Simulation summary

Compound & Space group & Case & Theory & Remark & Solute–vacancy binding enthalpy at 0 K (positive when the pair is bound) [eV] \\
\hline
CuAl2 (copper dialuminide) & I4/mcm & Zr diffusion by exchange with a vacancy, occupying the Al lattice site, associated with a missing Al atom & r²SCAN & not checked against measurements & 1.29 \\
WSi2 & I4/mmm & Pt migration by the vacancy mechanism, on Si's site, paired with a vacancy of Si & optB86b-vdW on r2SCAN geometries & not checked against measurements; may not be converged with the cell's size & -0.08 \\
ZrN (zirconium(III) nitride) & Fm-3m & Al diffusion by exchange with a vacancy, occupying the N lattice site, associated with a missing N atom & r²SCAN & not checked against measurements & 0.24 \\
Ta2N (tantalum heminitride) & P-31m & Ag diffusion by exchange with a vacancy, occupying the Ta lattice site, associated with a missing Ta atom & PBEsol on r2SCAN geometries & not checked against measurements & 0.41 \\
Ta2C (ditantalum carbide) & P-3m1 & Cu diffusion by exchange with a vacancy, occupying the Ta lattice site, associated with a missing Ta atom & PBEsol on r2SCAN geometries & not checked against measurements & 0.90 \\
NiSi (nickel monosilicide) & Pnma & Li diffusion by exchange with a vacancy, Si-substitutional, in a pair with V_Si, axes chosen so that c > a > b & r²SCAN & not checked against measurements & -0.14 \\
TiN & Fm-3m & Ru migration by the vacancy mechanism, on Ti's site, paired with a vacancy of Ti & r²SCAN & not checked against measurements & 0.29 \\
WC (tungsten monocarbide) & P-6m2 & Ag diffusion by exchange with a vacancy, occupying the C lattice site, associated with a missing C atom & PBEsol on r2SCAN geometries & not checked against measurements; the host rearranges differently round the pair and the lone vacancy & 0.71 \\
RuAl & Pm-3m & Si migration by the vacancy mechanism, on Al's site, paired with a vacancy of Al & optB86b-vdW on r2SCAN geometries & not checked against measurements; a structure wasn't relaxed in its final electronic state; the vacancy wasn't relaxed in its final electronic state & 0.01 \\
Ti5Si3 & P63/mcm & Ni migration by the vacancy mechanism, on Ti's site, paired with a vacancy of Ti & RPBE on r2SCAN geometries & not checked against measurements; a lower electronic state may exist & 0.04 \\
TiC (titanium(IV) carbide) & Fm-3m & Cu diffusion by exchange with a vacancy, occupying the Ti lattice site, associated with a missing Ti atom & RPBE on r2SCAN geometries & not checked against measurements & 1.95 \\
V2N (divanadium nitride) & P-31m & Al diffusion by exchange with a vacancy, occupying the V lattice site, associated with a missing V atom & r²SCAN & not checked against measurements & 0.14 \\